Computed values

compound	symmetry	system	method	initial slope of the equibiaxial stress–strain curve [GPa]
AlTi	P4/mmm	CuAu-type (L1_0), balanced biaxial tension within (001), zero stress normal to the plane	r²SCAN	195